Calculated properties

crystal; symmetry; system; method; remark; result
amorphous indium zinc oxide with an atomic In:Zn ratio of 1:5; -; "O atom (neighbours Zn at 1.90 Å (which has 3 O), Zn at 1.98 Å (4 O), Zn at 2.02 Å (4 O), In at 2.44 Å (6 O); 2.45 Å from the defect) at an O vacancy (charge +2; the missing O was bonded to 4 Zn; nearest metals Zn at 2.0 Å, Zn at 2.1 Å, Zn at 2.3 Å, Zn at 2.5 Å and Zn at 3.3 Å)"; r2SCAN ΔSCF; "not checked against measurements; a learned potential made the glass; includes a lasting rearrangement of the glass; without the cell's charged background, about 0.2 eV higher per unit of positive charge"; core-level O 1s binding-energy shift (relative to its element's mean in the defect-free film) 0.52 eV
monoclinic ZrO2; P2_1/c; vacancy–Sc defect pair (V_O–Sc_Zr), charge +1, on the O site with 3 Zr at 2.05 to 2.16 Å, atom: O with 2 Zr at 2.01 to 2.12 Å and 1 Sc at 2.14 Å, 2.1 Å from the defect; HSE06 ΔSCF on r2SCAN geometries; such values missed their lab check; "core-level O 1s binding-energy shift (relative to the same site in the perfect crystal) 0.21 eV; core-level O 1s binding-energy shift (relative to the mean over O's sites in the perfect crystal) -0.04 eV"
sandwich of m-phase HfO2(010) between molybdenum (110) slabs (oxygen content raised by 5.6 atoms per nm²); -; "O atom (bonded to 1 Ti at 1.92 Å, 1 Mo at 2.01 Å and 1 Hf at 2.05 Å; bonded to the added Ti; 1.9 Å into the monoclinic HfO2(010) from the electrode's outer plane) at Ti on Hf's site (3.2 Å into the monoclinic HfO2(010) from the electrode's outer plane) in a stack"; r2SCAN ΔSCF; "atoms' shifts narrowly missed their lab check; one small model of the interface; the shift's zero is unsure by a few tenths of an eV"; core-level O 1s binding-energy shift (relative to the mean line 3 to 5.5 Å from the metal in the monoclinic HfO2(010) without the defect) -1.02 eV
amorphous In2O3; -; "O atom (neighbours In at 2.06 Å (which has 4 O), In at 2.09 Å (5 O), In at 2.10 Å (6 O); 2.94 Å from the defect) at an O vacancy with one H 2.6 Å away (charge -1; as H on metal; the missing O was bonded to 4 In; the metals nearest to the vacant site are In at 1.8 Å, In at 2.1 Å, In at 2.3 Å, In at 3.0 Å and In at 3.9 Å)"; r2SCAN ΔSCF; "not checked against measurements; a learned potential made the glass; it may ionize in a larger cell; metals trap two of the electrons, and in HSE06 such forms are almost never as stable as charge +1; without the cell's charged background, about 0.2 eV higher per unit of positive charge"; core-level O 1s binding-energy shift (relative to its element's mean in the defect-free film) -0.13 eV
amorphous indium zinc oxide with an atomic In:Zn ratio of 1:1; -; "O atom (of a hydroxyl; neighbours In at 2.08 Å (which has 5 O), In at 2.32 Å (6 O), In at 2.39 Å (6 O); H at 1.013 Å; 1.01 Å from the defect) at interstitial H (charge +1; as a hydroxyl; nearest metals Zn at 2.5 Å, In at 2.6 Å, In at 2.6 Å, In at 2.7 Å and In at 3.1 Å)"; r2SCAN ΔSCF; "a learned potential made the glass; includes a lasting rearrangement of the glass; without the cell's charged background, about 0.2 eV higher per unit of positive charge"; core-level O 1s binding-energy shift (relative to its element's mean in the defect-free film) 1.31 eV
a-In–Ga–Zn–O with cation ratio In:Ga:Zn = 3:1:1; -; "O atom (neighbours Zn at 1.89 Å (which has 4 O), Zn at 1.94 Å (3 O), In at 2.05 Å (4 O); 2.42 Å from the defect) at an O vacancy holding one H (charge +1; as H on metal; the missing O was bonded to 2 In and 2 Zn; nearest metals Zn at 1.9 Å, Zn at 1.9 Å, In at 2.1 Å, In at 2.5 Å and Zn at 3.7 Å)"; HSE06 ΔSCF on r2SCAN geometries; "not checked against measurements; a learned potential made the glass; without the cell's charged background, about 0.2 eV higher per unit of positive charge"; core-level O 1s binding-energy shift (relative to its element's mean in the defect-free film) -0.32 eV
HfO2 layer on the (001) surface of silicon; -; "O atom (bonded to 3 Hf at 1.98 to 2.27 Å; 3.7 Å from the defect's centre; 2.1 Å into the amorphous HfO2 from the interface) at an O vacancy (charge +2; 2.7 Å into the amorphous HfO2 from the interface) in a stack"; PBEsol ΔSCF on HSE06 geometries; "atoms' shifts narrowly missed their lab check; one small model of the interface; includes a wider rearrangement of the stack; atoms move off their sites"; "core-level O 1s binding-energy shift (relative to the mean line inside the amorphous HfO2 without the defect) 0.27 eV; initial-state part of the O 1s shift (relative to the mean line inside the amorphous HfO2 without the defect) 0.42 eV; final-state (screening) part of the O 1s shift (relative to the mean line inside the amorphous HfO2 without the defect) -0.15 eV"
HfO2(001) (monoclinic, aminated, 3.8 bridging NH2 + 3.8 bridging OH per nm²); -; "O atom (in ClMoO2; bonded to Mo) of the adsorbed product of the step N-H* + MoO2Cl2 → N-MoO2Cl* + HCl, coverage 0.95 × 10¹⁴ cm⁻²"; PBEsol ΔSCF on r2SCAN+rVV10 geometries; "its lab check passed, but had no case like this; the surface is metastable, as it has a lower form; the product may have lower forms"; core-level O 1s binding-energy shift (relative to the substrate's own line) 0.57 eV
GeO2 layer on the (001) surface of germanium; -; "O atom (bonded to 2 Ge at 1.75 to 1.87 Å with an angle of 106°; 2.2 Å from the defect's centre; 2.0 Å into the amorphous GeO2 from the interface) at interstitial H (charge -1; 0.1 Å into the amorphous GeO2 from the interface) in a stack"; PBEsol ΔSCF on HSE06 geometries; "atoms' shifts narrowly missed their lab check; one small model of the interface; includes a wider rearrangement of the stack; atoms move off their sites"; "core-level O 1s binding-energy shift (relative to the same atom without the defect) -0.89 eV; initial-state part of the O 1s shift (relative to the same atom without the defect) -1.02 eV; final-state (screening) part of the O 1s shift (relative to the same atom without the defect) 0.13 eV"
amorphous In-Ga oxide (In:Ga = 1:2); -; "O atom (of a hydroxyl; neighbours Ga at 2.10 Å (which has 5 O), In at 2.18 Å (5 O), In at 2.32 Å (6 O); H at 0.976 Å; 0.98 Å from the defect) at interstitial H (charge -1; as a hydroxyl; nearest metals Ga at 2.5 Å, Ga at 2.6 Å, In at 2.6 Å, Ga at 2.8 Å and In at 2.8 Å)"; r2SCAN ΔSCF; "a learned potential made the glass; metals trap two of the electrons, and in HSE06 such forms are almost never as stable as charge +1; includes a lasting rearrangement of the glass; without the cell's charged background, about 0.2 eV higher per unit of positive charge"; core-level O 1s binding-energy shift (relative to its element's mean in the defect-free film) 1.56 eV
SiO2/4H-SiC stack with (0001) and (000-1) interfaces; -; "O atom (bonded to 3 Si at 1.82 to 1.90 Å; 2.6 Å from the defect's centre; 0.4 Å into the 4H-SiC from the interface at the C face (000-1) of 4H-SiC) at a Si vacancy (charge +2; 1.4 Å into the 4H-SiC from the interface at the C face (000-1) of 4H-SiC) in a stack"; r2SCAN ΔSCF on HSE06 geometries; "atoms' shifts narrowly missed their lab check; one small model of the interface; atoms move off their sites"; core-level O 1s binding-energy shift (relative to the same atom without the defect) 2.39 eV
amorphous Ga-Zn oxide (Ga:Zn = 5:1); -; "O atom (of a hydroxyl; neighbours Ga at 1.90 Å (which has 3 O), Ga at 1.97 Å (5 O); H at 0.968 Å; 0.97 Å from the defect) at interstitial H (charge -1; as a hydroxyl; nearest metals Ga at 2.4 Å, Ga at 2.5 Å, Zn at 2.8 Å, Ga at 2.9 Å and Ga at 3.0 Å)"; LAK ΔSCF on r2SCAN geometries; "a learned potential made the glass; metals trap two of the electrons; includes a lasting rearrangement of the glass; without the cell's charged background, about 0.2 eV higher per unit of positive charge"; core-level O 1s binding-energy shift (relative to its element's mean in the defect-free film) 0.98 eV
amorphous In-Ga-Zn oxide (In:Ga:Zn = 1:4:1); -; O atom (neighbours Ga at 1.80 Å (which has 4 O), Ga at 1.85 Å (4 O), Ga at 1.93 Å (5 O)), defect-free, quenched sample 7; r2SCAN ΔSCF; "not checked against measurements; a learned potential made the glass"; core-level O 1s binding-energy shift (relative to its element's mean in the defect-free film) 0.78 eV
hydroxylated β-Ga2O3(010), with 5.8 terminal OH and 5.8 bridging OH per nm²; -; "O atom (bonded to C, and to Ga of the surface; accepting an H bond from O) of intact adsorbed HCOOH, coverage 0.73 per nm²"; HSE06 ΔSCF on r2SCAN+rVV10 geometries; "not checked against measurements; partly dissociated, with a bond stretched by over 18%; at best metastable, as a reacted form is lower"; core-level O 1s binding-energy shift (relative to O bonded to C in gaseous HCOOH) -1.08 eV
amorphous SiO2 on amorphous InGaZnO4 (model 2); -; "O atom (bonded to 2 Ga at 1.88 to 1.94 Å and 1 Zn at 1.93 Å; 2.9 Å from the defect's centre; 3.5 Å into the amorphous InGaZnO4 from the interface) at an O vacancy with added 2 Cl (charge 0; 1.9 Å into the amorphous InGaZnO4 from the interface) in a stack"; HSE06 ΔSCF; "atoms' shifts narrowly missed their lab check; one small model of the interface; includes a wider rearrangement of the stack"; core-level O 1s binding-energy shift (relative to the mean line inside the amorphous InGaZnO4 without the defect) 0.31 eV
amorphous gallium zinc oxide with an atomic Ga:Zn ratio of 2:1; -; "O atom (neighbours Ga at 1.90 Å (which has 4 O), Ga at 1.94 Å (4 O), Zn at 2.00 Å (4 O); 1.95 Å from the defect) at an O vacancy (charge +2; the missing O was bonded to 2 Ga and 1 Zn; nearest metals Zn at 1.8 Å, Ga at 2.1 Å, Ga at 2.6 Å, Zn at 3.0 Å and Ga at 3.3 Å)"; r2SCAN ΔSCF; "not checked against measurements; a learned potential made the glass; without the cell's charged background, about 0.2 eV higher per unit of positive charge"; core-level O 1s binding-energy shift (relative to its element's mean in the defect-free film) 0.83 eV
a-In–Ga–Zn–O with cation ratio In:Ga:Zn = 1:3:6; -; O atom (neighbours Ga at 1.85 Å (which has 4 O), Zn at 1.93 Å (4 O), Zn at 2.03 Å (4 O)), defect-free, melt-quenched sample 8; HSE06 ΔSCF on r2SCAN geometries; "not checked against measurements; a learned potential made the glass"; core-level O 1s binding-energy shift (relative to its element's mean in the defect-free film) -0.18 eV